FePb<sub>4</sub> (P4/mcc, tetragonal) by PBEsol+SOC (remark: doubtful) → density of states within about 0.4 eV of the Fermi level 0.678 states/eV per atom
GdCdGa (P6<sub>3</sub>/mmc, hexagonal) by SevenNet-l3i5 (machine-learned potential) → formation energy -0.49 eV per atom
Co<sub>3</sub>Pd<sub>2</sub>Ni (Imma, orthorhombic) by PBEsol (remark: doubtful: it relaxed to a cell whose proportions differ from the given one's by over 8%) → magnetic moment 1.14 μB per atom
Na<sub>2</sub>CaGe (Fm-3m, cubic) by r2SCAN → formation energy -0.15 eV per atom
GeS<sub>2</sub> (germanium disulfide) (P2<sub>1</sub>/c, monoclinic), in the SiS<sub>2</sub> lattice by rev-vdW-DF2 → electron effective mass 0.58 electron masses
AuAlGeSe<sub>4</sub> (I-4, tetragonal) by PBEsol (remark: doubtful) → mean electronic relative permittivity 11.05, long-wavelength refractive index (mean over directions) 3.325
FeCo<sub>5</sub>Pd (R3m, rhombohedral), -0.8% [11-20] uniaxial strain by PBEsol → magnetic moment 1.58 μB per atom
Fe3PtO (Pm-3m), spins 120° order by PBEsol → magnetic moment 0.00 μB per atom
Nb2MoReTe8 (P3m1) by r2SCAN (remark: doubtful: it includes the strain energy of another functional's geometry) → formation energy -0.30 eV per atom
MnFeCo<sub>2</sub>Si<sub>2</sub> (Pmc2<sub>1</sub>, orthorhombic) by PBEsol+DMFT → largest lasting moment of a d shell in the paramagnet 2.705 μB, largest instantaneous moment of a d shell 3.051 μB
NaFeAlH<sub>6</sub> (P312, trigonal), under biaxial strain of +1.5% in the (0001) plane by HSE06 → computed band gap 3.47 eV
ZrTi<sub>4</sub>Ir (C2/m, monoclinic), under biaxial strain of +0.75% in the (001) plane by BEEF-vdW → volume 17.5 Å³ per atom
LaZrP2 (R-3m) by PET-OMat-S (machine-learned potential) (remark: without LO-TO splitting) → highest zone-center phonon 322 cm⁻¹
Ta<sub>6</sub>MoW<sub>4</sub>Cu (Imm2, orthorhombic) by PBEsol → density of states within about 0.4 eV of the Fermi level 0.723 states/eV per atom
V<sub>2</sub>WSiGe<sub>5</sub> (P1, triclinic), -2.4% [010] uniaxial strain by PET-MAD-S 1.6 (machine-learned potential) → energy relative to the unstrained cell 7.597 meV/atom, uniaxial stress, positive in tension -7.477 GPa
LaGaN2 (P3121) by HSE06 → computed smallest direct gap 4.063 eV, hole mass (harmonic mean over directions) 1.116 m_e
V<sub>6</sub>RhGa (Pm-3, cubic), under biaxial strain of -2.25% in the (110) plane by PBEsol → volume 12.8 Å³ per atom
CuZn2AlTe4 (C2) by SevenNet-0 (machine-learned potential) → energy relative to the I-42m order -0.688 meV/atom
Li<sub>7</sub>TaO<sub>6</sub> (R3, rhombohedral), +3% [11-20]/[1-100] shear strain by r2SCAN → computed smallest direct gap 5.183 eV
Au2Cu3 (C2/m) by PET-OMAD-S (machine-learned potential) → shear modulus (Hill average) 33.66 GPa, Young's modulus (Hill average) 94.17 GPa, energy relative to the R-3m structure -74.94 meV/atom, Poisson's ratio (Hill average) 0.399, longitudinal speed of sound in a polycrystal 3.757 km/s, transverse speed of sound in a polycrystal 1.542 km/s
CuAl2PS2 (I-4m2) by r2SCAN → volume 19.0 Å³ per atom
AgSe2O5 (C2/c), -4.5% biaxial strain in the (001) plane, other dimensions held by optPBE-vdW → energy relative to the unstrained cell 16.16 meV/atom, mean in-plane stress, positive in tension -3.845 GPa
RuFeNi4 (Pmmm) by MACE-MPA-0 (machine-learned potential) → volume 11.7 Å³ per atom
NiSeTe (P2<sub>1</sub>3, cubic) by r2SCAN → lattice constant a 6.165 Å, density 7.521 g/cm³; vs experiment: NiSeTe (kitkaite, P-3m1): density = 7.22 g/cm³ (natural mineral)